crystal  case  theory  remark  result
acid dissociation [Fe(C10H12N2O8)(H2O)]⁻ ⇌ [Fe(C10H12N2O8)(OH)]²⁻ + H⁺ in aqueous solution  ligand, in any protonation state: ethylenediaminetetraacetate  ωB97M-V/C-PCM//B3LYP-D4 with no outer waters and a literature proton hydration energy  the same calculation in ωB97M-V/SMD missed its lab check  −log K_a at 25 °C 13.4
gas-phase ligand exchange Cu(iPr-amd) + Al(N(CH3)2)3 → Cu(N(CH3)2) + Al(N(CH3)2)2(iPr-amd)  iPr-amd: N,N'-diisopropylacetamidinate  ωB97M-V//ωB97X-D3(BJ)  not checked against measurements  molar reaction enthalpy Δ_rH at T = 298 K -23.1 kJ/mol; Δ_rG(100 °C, 1 bar) -25.8 kJ/mol; Δ_rG(200 °C, 1 bar) -26.0 kJ/mol; Δ_rG(300 °C, 1 bar) -26.0 kJ/mol; Δ_rG(400 °C, 1 bar) -26.0 kJ/mol
second transition state in the aqueous oxidation of the Si-Ge bond of SiH(OH)2-GeH3 (a cluster model of SiGe) by H2O2 with HCl  3 further explicit waters, etchant at 1 mol/L, its parts already together, multistep oxidation; at this point: H transfer  B3LYP-D4/C-PCM  -  Si–Ge distance to the leaving group 2.406 Å; magnitude of the imaginary vibrational frequency 403 cm-1
the reaction RhO(chd)* → RhO* + chd* on Rh(100)  chd: 1,3-cyclohexadiene  r2SCAN+rVV10//rev-vdW-DF2  this method puts whole depositions too far uphill  Δ_rE for separately adsorbed species -0.08 eV